Calculated properties

Calculations on Heusler Ni2MnSn (Fm-3m) (-1.5% biaxial strain in the (111) plane) with DFT (PBEsol) yield a computed band gap of 0.00 eV. With PET-OMAD-S (machine-learned potential), we obtain for Sc2InN3 (Immm) (+1.2% biaxial strain in the (001) plane) an energy relative to the unstrained cell of 4.224 meV/atom and a mean in-plane stress, positive in tension of 4.769 GPa. Calculations on CrZn₃As₂Cl₂ (Cmm2, no. 35) with r²SCAN+rVV10 (remark: doubtful: it includes the strain energy of another functional's geometry) yield a formation energy of -0.51 eV/atom. Calculations on cubic PbZrO₃ with DFT (PBE) (remark: doubtful; without LO-TO splitting) yield a highest zone-center phonon frequency of 513 cm-1.